DFT results

DFT-r2SCAN gives Zn3SnHg2S6 in P1, triclinic (-2.4% strain applied along the [100] axis) a computed E_g (direct) of 1.375 eV.

DFT-PBEsol gives HP-clinoenstatite MgSiO3 (remark: doubtful) a harmonic mean of the directional hole effective masses of 2.559 m_e.

DFT-HSE06 predicts that AuAsO4 in C2/c, monoclinic has a V/N of 16.0 Å3/atom.

PET-OMat-S (machine-learned potential) gives ScPtNS in P4/mmm, tetragonal a V/N of 14.5 Å3/atom.

DFT-r2SCAN predicts that SnGeSi8 in Imm2, orthorhombic (+2% [001] uniaxial strain, lateral dimensions fixed) has a total energy per atom referenced to zero strain of 3.949 meV per atom and a uniaxial tensile stress (negative in compression) of 2.948 GPa.

BLYP gives VFeGa in I4mm, tetragonal a V/N of 13.2 Å3/atom.

OFR2 gives YCo3B2 in P6/mmm, hexagonal a density of states within about 0.2 eV of the Fermi energy of 0.537 states/eV per atom.

EAM (force field) gives Pd2Cu3Au3 in P2/m, monoclinic a lowest ω_opt(Γ) (< 0 if imaginary) of 45.90 cm⁻¹.

HSEsol gives Sc2C in P-3m1 a computed energy gap of 0.00 eV.

DFT-PBEsol gives Mn3Si in Fm-3m (-1% uniaxial strain along [111]) (remark: doubtful) a unit cell dimension a of 5.556 Å, a mass per unit volume of 7.471 g/cc, a mean nearest-neighbour (NN) spacing of 2.386 Å, a min. Mn–1NN distance of 2.386 Å, a longest Mn bond length in the first coordination shell of 2.413 Å and an average strain perpendicular to the loading direction of 0.236 %. Experiment gives unstrained Mn3Si (DO3, Fm-3m) a = 5.728 Å (powder, X-ray diffraction). Experiment gives unstrained Mn3Si (low temperature form, Fm-3m) a density of 6.71 g/cm³ (pycnometry).

DFT (LDA) gives Sc2GaZn in Fm-3m a V/N of 17.2 Å3/atom.

r2SCAN0 gives Cs2PdSe2 in Immm a computed E_g (direct) of 3.227 eV.

SevenNet-0 (machine-learned potential) gives VBPO in P4/nmm, tetragonal (remark: doubtful: it relaxed to a cell whose proportions differ from the given one's by over 8%; without LO-TO splitting) a highest Γ-point phonon frequency of 614 cm⁻¹.

DD-RSH-CAM gives SrZnGeSe4 in Ama2 a computed E_g (direct) of 2.951 eV.

DFT-r2SCAN predicts that Hf4MnFe3 in P4/mmm, tetragonal (under an applied pressure of 8 GPa) has a unit cell dimension a of 3.083 Å, a unit cell dimension c of 12.37 Å, a mass per unit volume of 13.23 g/cc, a mean nearest-neighbour (NN) spacing of 2.661 Å, a min. Hf–1NN distance of 2.650 Å and a longest Hf bond length in the first coordination shell of 2.696 Å.

DFT-PBEsol predicts that MnCoSi in Cm (remark: not the ground state; doubtful) has a ΔH_f of -0.47 eV atom⁻¹.